First-principles data

Task: estimate the MS-PBEl result for Al2SiSe in #122.
Answer: direction-averaged hole mass mh (harmonic mean) 0.602 m0

Q: What does r2SCAN+D3(BJ)-ATM give for BiSO in I4/mmm (remark: doubtful)?
A: The direction-averaged hole mass mh (harmonic mean) is 0.315 m0.

Q: What does TASK give for a free-standing 2D crystal of HfTeSe4 in #12 (layer number N = 1)?
A: The direction-averaged hole mass mh (harmonic mean) is 0.323 m0.

Q: What does rev-vdW-DF2 give for a free-standing 2D crystal of AsSeCl in #156 (2L)?
A: The direction-averaged hole mass mh (harmonic mean) is 0.826 m0.

Task: estimate the PBEsol result for HgSb2Se2Cl2 in #12.
Answer: direction-averaged hole mass mh (harmonic mean) 0.413 m0, Voigt–Reuss–Hill shear modulus 8.57 GPa, isotropic Young's modulus in the Voigt–Reuss–Hill (VRH) scheme 22.49 GPa, polycrystalline Poisson's ratio ν (Hill average) 0.313, polycrystalline longitudinal sound velocity 2.318 km s⁻¹ and vt (polycrystal) 1.210 km s⁻¹

Q: What does BEEF-vdW give for YNbO4 in P2/c?
A: The direction-averaged hole mass mh (harmonic mean) is 1.828 m0.

Q: What does r2SCAN give for In3AsS3 in Cm (remark: doubtful)?
A: The direction-averaged hole mass mh (harmonic mean) is 0.710 m0.

Task: estimate the rev-vdW-DF2 result for AgPbI3 in Cmc21.
Answer: direction-averaged hole mass mh (harmonic mean) 1.659 m0

Task: estimate the r2SCAN result for ordered K0.8Na0.2At in #166.
Answer: direction-averaged hole mass mh (harmonic mean) 0.980 m0

Q: What does HSE06 give for ZnGeP2 in C2?
A: The direction-averaged hole mass mh (harmonic mean) is 0.220 m0, the Voigt–Reuss–Hill shear modulus is 53.78 GPa, the isotropic Young's modulus in the Voigt–Reuss–Hill (VRH) scheme is 132.8 GPa, the polycrystalline Poisson's ratio ν (Hill average) is 0.235, the polycrystalline longitudinal sound velocity is 6.128 km s⁻¹ and the vt (polycrystal) is 3.606 km s⁻¹.
When ZnGeP2 (chalcopyrite, I-42d) is measured, the hole mass is 0.5 m_e.

Task: estimate the LDA result for MgHfO3 (magnesium hafnate) in #148 (remark: doubtful).
Answer: direction-averaged hole mass mh (harmonic mean) 2.072 m0

Q: What does r2SCAN+D3(BJ) give for ordered In0.5Ga0.5AlS2Se in #8?
A: The direction-averaged hole mass mh (harmonic mean) is 0.829 m0 and the enthalpy of mixing ΔH_mix from the Cmc21 end members InAlS2Se and GaAlS2Se is 6.054 meV/atom.

Task: estimate the PBEsol result for In2CrAlO6 in #146.
Answer: direction-averaged hole mass mh (harmonic mean) 3.287 m0, Voigt–Reuss–Hill shear modulus 92.31 GPa, isotropic Young's modulus in the Voigt–Reuss–Hill (VRH) scheme 237.4 GPa, elastic stiffness constant C11 354.4 GPa, elastic stiffness constant C12 159.9 GPa and elastic stiffness constant C13 116.8 GPa

Q: What does HSE06 give for Sr4Cu4SOSe2F4 in #107 (remark: doubtful)?
A: The direction-averaged hole mass mh (harmonic mean) is 0.898 m0.

Task: estimate the optB88-vdW result for ordered W0.5Mo0.5STe in #10.
Answer: direction-averaged hole mass mh (harmonic mean) 0.970 m0

Q: What does LDA+U give for MnCdAl4O8 in #216?
A: The direction-averaged hole mass mh (harmonic mean) is 1.162 m0 and the largest local magnetic moment (spin contribution) is 4.583 μ_B.